Calculated properties

| Compound | Space group | System | Functional | Remark | Formation enthalpy [eV] |
|---|---|---|---|---|---|
| CuPdHf$_{4}$ | #65 | V$_{\mathrm{Cu}}$[0], relative to the pure elements, supercell of 36 atoms | DFT (PBEsol) | - | 1.31 |
| Zr6CoSe2 | P31m | neutral H interstitial, 27-atom cell, from the pure elements | hybrid DFT (HSE06) | doubtful: it includes the strain energy of another functional's geometry | -0.27 |
| Pt$_{2}$TiTa$_{2}$Se$_{10}$ | #1 | V$_{\mathrm{Se}}$[0] (site 3 of 10), relative to the pure elements, supercell of 30 atoms | HSE06+D3(BJ) | doubtful: it includes the strain energy of another functional's geometry | 2.22 |
| Zn$_{3}$AgPt$_{12}$ | #123 | Ag$_{\mathrm{Zn}}$[0] (site 1 of 2), relative to the pure elements, supercell of 32 atoms | DFT (r2SCAN) | - | 1.60 |